- cubic TiSiO4 (F-43m): DFT-PBEsol wavenumber of the lowest-lying optical phonon at the Brillouin zone centre (negative if imaginary) 27.73 cm^-1, direction-averaged optical dielectric constant 2.597, long-wavelength index of refraction (isotropic average) 1.612, signed birefringence (nε − nω) 0.000
- tetragonal Cd2MgMoO6 (I4/m): DFT-PBE wavenumber of the lowest-lying optical phonon at the Brillouin zone centre (negative if imaginary) -154.3 cm^-1, direction-averaged optical dielectric constant 6.706, long-wavelength index of refraction (isotropic average) 2.590
- rhombohedral HfSiC2 (R3m): DFT-PBE wavenumber of the lowest-lying optical phonon at the Brillouin zone centre (negative if imaginary) 130.3 cm^-1
- rhombohedral MgZnSe2 (R3m): RPBE+U wavenumber of the lowest-lying optical phonon at the Brillouin zone centre (negative if imaginary) 55.37 cm^-1
- cubic Rb2PdF6 (Fm-3m): DFT-PBEsol wavenumber of the lowest-lying optical phonon at the Brillouin zone centre (negative if imaginary) 56.23 cm^-1, direction-averaged optical dielectric constant 2.340, long-wavelength index of refraction (isotropic average) 1.530, signed birefringence (nε − nω) 0.000
- GeSi7 (Pm), +1.5% shear strain between [010] and [100]: Tersoff (force field) wavenumber of the lowest-lying optical phonon at the Brillouin zone centre (negative if imaginary) 136.5 cm^-1
- trigonal Cd2AsBr (P3m1): PET-OMat-S (machine-learned potential) wavenumber of the lowest-lying optical phonon at the Brillouin zone centre (negative if imaginary) 33.19 cm^-1
- double perovskite Ba2ZnMoO6: DFT-PBEsol wavenumber of the lowest-lying optical phonon at the Brillouin zone centre (negative if imaginary) 105.5 cm^-1, direction-averaged optical dielectric constant 5.403, long-wavelength index of refraction (isotropic average) 2.324, signed birefringence (nε − nω) 0.000